According to r²SCAN, monoclinic Ag2 S1 Se3 Si1 Zn1 (space group Cc) has a volume of 23 Å^3/atom.

At the r²SCAN level, MgHg2SSe2 (space group P3m1) shows a density of electronic states g(E) within roughly 0.2 eV on either side of the Fermi level of 0.338 states/eV per atom.

According to rMS-RPBEl, monoclinic As3 Ba1 (space group P21/c) has a median energy of optical excitations of 3.386 eV.

At the mBEEF level, VMnCoCu (space group Pmmm) (remark: doubtful) shows a total magnetic moment per atom of 0.5 μB per atom.

According to HSE06, monoclinic C10H10Br2N2Pd (space group C2/m) has a calculated direct gap Eg,dir of 3.614 eV.

At the r²SCAN level, Na2TiFCl4 (space group P4/mmm) shows a volume of 23 Å^3/atom.

According to r²SCAN, tetragonal Au3 In1 Ni1 (space group I4mm) has a unit-cell edge length a of 3.131 Å, a lattice parameter c of 17.24 Å, a mass per unit volume of 15.02 g cm⁻³, an average nearest-neighbor distance ⟨dNN⟩ of 2.753 Å, a shortest center-to-vertex distance in the In coordination polyhedron of 2.932 Å and a d_max from In to its first coordination shell of 3.785 Å.

According to PBEsol, tetragonal Ag1 Co4 Ti5 (space group P4/mmm) (cell parameters taken from Ti5Co4Cu) has a density of electronic states g(E) within roughly 0.2 eV on either side of the Fermi level of 1.264 states/eV per atom.

According to PET-OMat-S (machine-learned potential), tetragonal Mn5 Ta4 Ti1 (space group P4/mmm) has a C44 of 72.10 GPa, a Poisson's ratio (Voigt–Reuss–Hill average) of 0.306, a speed of sound (longitudinal, polycrystalline) of 5.272 km/s, a transverse wave speed cT in a polycrystalline solid of 2.788 km/s and a ΘD (elastic) of 383.8 K.

At the MS0 level, orthorhombic Co1 In2 (space group Fddd) (remark: doubtful: the average over energy may be far from the value at the Fermi level itself, and can even change the other way) shows a density of electronic states g(E) within roughly 0.4 eV on either side of the Fermi level of 0.782 states/eV per atom.

At the PET-OMat-S (machine-learned potential) level, tetragonal Co1 La1 Ru1 Si2 (space group I-4m2) shows a volume of 17 Å^3/atom.

At the PET-OMat-S (machine-learned potential) level, orthorhombic Pb1 Se3 Sn2 (space group Immm) (+2.25% biaxial strain parallel to (001), zero out-of-plane strain) shows a strain energy of 9.068 meV atom⁻¹ and a ⟨σ∥⟩ (tension positive) of 2.133 GPa.